Calculated properties

At the ωB97M-V/SMD//B3LYP-D4 level, acid hydrolysis of the Si–O bond in the SiO2 cluster model Si(OH)3-OSiH3 by aqueous H3O⁺ (3 further explicit waters, etchant at 1 mol/L, associative path) (remark: this method missed its lab check; probably too high, as the hydronium must stay beside the bond) shows a gas-phase electronic part of the Gibbs energy barrier at 25 °C of -16.4 kJ/mol, a continuum solvation part of the Gibbs energy barrier at 25 °C of 37.1 kJ/mol, a zero-point part of the Gibbs energy barrier at 25 °C of 5.3 kJ/mol, a thermal enthalpy part of the Gibbs energy barrier at 25 °C of -5.3 kJ/mol and an entropic (-TΔS) part of the Gibbs energy barrier at 25 °C of 64.7 kJ/mol.

At the ωB97M-V/SMD//B3LYP-D4 level, the aqueous-phase hydrolysis of the Ga-As linkage by water in the Ga(OH)2(H2O)-AsH2 cluster representing GaAs (no further explicit waters, etchant at 1 mol/L, hydrolysis) (remark: this method missed its lab check; the metal has fewer neighbors than in many solids, so may react far more easily than its film; the metal may hold too few waters; ωB97M-V's barriers on metals are below measured ones) shows a gas-phase electronic part of the Gibbs energy barrier at 25 °C of 63.1 kJ/mol, a continuum solvation part of the Gibbs energy barrier at 25 °C of 9.3 kJ/mol, a zero-point part of the Gibbs energy barrier at 25 °C of -3.3 kJ/mol, a thermal enthalpy part of the Gibbs energy barrier at 25 °C of -4.8 kJ/mol and an entropic (-TΔS) part of the Gibbs energy barrier at 25 °C of 33.7 kJ/mol.

At the ωB97M-V/SMD//B3LYP-D4 level, Si-Si bond cleavage in SiF3-SiH3 (a cluster model of silicon) by OH⁻ in aqueous solution (3 further explicit waters, etchant at 1 mol/L, associative path) (remark: this method missed its lab check) shows a gas-phase electronic part of the Gibbs energy barrier at 25 °C of 58.8 kJ/mol, a continuum solvation part of the Gibbs energy barrier at 25 °C of 20.8 kJ/mol, a zero-point part of the Gibbs energy barrier at 25 °C of -7.4 kJ/mol, a thermal enthalpy part of the Gibbs energy barrier at 25 °C of -1.2 kJ/mol and an entropic (-TΔS) part of the Gibbs energy barrier at 25 °C of 1.5 kJ/mol.

At the ωB97M-V/SMD//B3LYP-D4 level, the aqueous cleavage of the Ti-N bond of Ti(OOH)(OH)2-NHTi(OH)3 (a cluster model of titanium nitride in peroxide) by HCl (3 further explicit waters, etchant at 1 mol/L, its parts already together, a path on which the metal first binds the new group) (remark: this method missed its lab check; the metal has fewer neighbors than in many solids, so may react far more easily than its film; the metal may hold too few waters; ωB97M-V's barriers on metals are below measured ones; forms with a further bridge, which can be much lower, were left out) shows a gas-phase electronic part of the Gibbs energy barrier at 25 °C of 31.9 kJ/mol, a continuum solvation part of the Gibbs energy barrier at 25 °C of 13.2 kJ/mol, a zero-point part of the Gibbs energy barrier at 25 °C of -9.2 kJ/mol, a thermal enthalpy part of the Gibbs energy barrier at 25 °C of -2.1 kJ/mol and an entropic (-TΔS) part of the Gibbs energy barrier at 25 °C of 4.0 kJ/mol.

At the ωB97M-V/SMD//B3LYP-D4 level, the oxidation of the Si–Ge bond in Si(OSiH3)3-GeH3 (a cluster model of SiGe beneath its native oxide) by HO2⁻ in aqueous solution (3 further explicit waters, etchant at 1 mol/L, multistep oxidation) (remark: this method missed its lab check; ωB97M-V's barriers for Ge and SiGe are far above those from measured etch rates) shows a gas-phase electronic part of the Gibbs energy barrier at 25 °C of 38.1 kJ/mol, a continuum solvation part of the Gibbs energy barrier at 25 °C of 9.3 kJ/mol, a zero-point part of the Gibbs energy barrier at 25 °C of -5.2 kJ/mol, a thermal enthalpy part of the Gibbs energy barrier at 25 °C of -0.2 kJ/mol and an entropic (-TΔS) part of the Gibbs energy barrier at 25 °C of -2.0 kJ/mol.

At the ωB97M-V/SMD//B3LYP-D4 level, the aqueous cleavage of the Zr-O bond of ZrF3-OZr(OH)3 (a cluster model of ZrO2) by acid hydrolysis with H3O⁺ (3 further explicit waters, etchant at 1 mol/L, hydrolysis) (remark: this method missed its lab check; the metal has fewer neighbors than in many solids, so may react far more easily than its film; the metal may hold too few waters; ωB97M-V's barriers on metals are below measured ones; forms with a further bridge, which can be much lower, were left out) shows a gas-phase electronic part of the Gibbs energy barrier at 25 °C of 61.1 kJ/mol, a continuum solvation part of the Gibbs energy barrier at 25 °C of 4.4 kJ/mol, a zero-point part of the Gibbs energy barrier at 25 °C of -8.0 kJ/mol, a thermal enthalpy part of the Gibbs energy barrier at 25 °C of 2.0 kJ/mol and an entropic (-TΔS) part of the Gibbs energy barrier at 25 °C of -7.0 kJ/mol.

At the ωB97M-V/SMD//B3LYP-D4 level, Si-O bond breaking by OH⁻(aq) in SiO2 modeled as a Si(OH)3-OSi(OH)3 cluster (6 further explicit waters, etchant at 1 mol/L, associative path) (remark: this method missed its lab check) shows a gas-phase electronic part of the Gibbs energy barrier at 25 °C of 87.0 kJ/mol, a continuum solvation part of the Gibbs energy barrier at 25 °C of -34.3 kJ/mol, a zero-point part of the Gibbs energy barrier at 25 °C of 1.3 kJ/mol, a thermal enthalpy part of the Gibbs energy barrier at 25 °C of -2.7 kJ/mol and an entropic (-TΔS) part of the Gibbs energy barrier at 25 °C of 7.0 kJ/mol.

At the ωB97M-V/SMD//B3LYP-D4 level, the aqueous cleavage of the Ge-H bond of GeH2(SiH3)-H (a cluster model of SiGe) by HF2⁻ (3 further explicit waters, etchant at 1 mol/L, direct path with no adduct) (remark: this method missed its lab check; ωB97M-V's barriers for Ge and SiGe are far above those from measured etch rates) shows a gas-phase electronic part of the Gibbs energy barrier at 25 °C of 47.1 kJ/mol, a continuum solvation part of the Gibbs energy barrier at 25 °C of 36.2 kJ/mol, a zero-point part of the Gibbs energy barrier at 25 °C of 0.1 kJ/mol, a thermal enthalpy part of the Gibbs energy barrier at 25 °C of 2.4 kJ/mol and an entropic (-TΔS) part of the Gibbs energy barrier at 25 °C of 43.8 kJ/mol.